amorphous HfO₂ with 6.7 OH groups/nm², N atom (in C4H13HfN2O; bonded to 2 C and Hf, and to Hf of the surface) of the adsorbed product of the step O-Hf(NMe2)3* + H2O → O-Hf(NMe2)2(OH)* + HNMe2 (earlier: Hf(NMe2)4 binds at O-H and loses NMe2 as HNMe2), coverage 0.84 per nm²
functional: HSE06 ΔSCF on r²SCAN+rVV10 geometries
remark: not checked against measurements; one small patch, and a learned potential made the glass; the product may have lower forms
N 1s binding energy shift relative to N bonded to 2 C and one Hf in gas-phase TDMAH: -0.38 eV

α-cristobalite SiO2(101) with 4.9 single silanols per nm², then modified (added HF: 1.2 per nm²), recoil ejection of H2O from the surface, kick along the outward normal to the group H2O as a whole, which has no covalent bonds to the surface and whose H lies 0.12 Å below the highest atom, 1.63 nm² cell at 0 K
functional: DFT-r2SCAN
remark: not checked against measurements
E_removal (neutral H₂O to infinite separation, unrelaxed): 0.87 eV

hydroxylated α-Al₂O₃(0001), with 15.3 bridging OH per nm², reaction O-Ta(NtBu)(NEt2)2* + H2O → O-Ta(NtBu)(NEt2)(OH)* + HNEt2 (co-reactant's ligand exchange; following O-H* + Ta(NtBu)(NEt2)3 → O-Ta(NtBu)(NEt2)2* + HNEt2; the grafted Ta is bonded to one O and two OH of the surface), 1.37 nm² cell
functional: r²SCAN+rVV10
ZPE contribution to E_a (from the adsorbed state): -0.10 eV
ZPE(TS) − ZPE(separated reactants): 0.01 eV
ΔZPE (separated reactants → separated products): 0.12 eV

silicon-I, Au_Si–Ge_Si, charge +1, spin 1, about Cs symmetry, nucleus: Si with 4 Si at 2.35 to 2.36 Å, 5.95 Å from the atom with the most spin, mean of 2 alike
functional: r²SCAN on HSE06 geometries
remark: the ground state is unsure; the isotropic part lacks core polarization
Fermi-contact hyperfine coupling a for silicon-29: -11.3 MHz
axial component b of the ²⁹Si hyperfine tensor (A∥ = a + 2b): -2.42 MHz

bare GaAs(110), etch step COF2(g) → COF (on 1 As) + F (on 1 Ga) (COF2 breaking its C-F bond), 1.35 nm² cell
functional: RPBE//r²SCAN+rVV10
remark: not checked against measurements; the path starts from an adduct; the saddle covers only a later part of the step
forward barrier from the adsorbed state: 0.32 eV
TS energy relative to isolated reactants: 0.46 eV
overall activation barrier ΔE‡ (largest uphill difference between any state and a subsequent one): 0.46 eV